Task: estimate the r²SCAN+rVV10 result for Cd3Al2Se6 (R3, #146).
Answer: magnetic moment 0.0 μB per atom

Task: estimate the r²SCANh result for Lu15InO16Se8 (Cm, #8).
Answer: magnetic moment 0.0 μB per atom

Q: What does r²SCAN+rVV10 give for Bi2Se (P-3m1)?
A: The magnetic moment is 0.0 μB per atom.

Task: estimate the r2SCAN result for CrTi3V8O28 (R-3, #148).
Answer: magnetic moment 0.0 μB per atom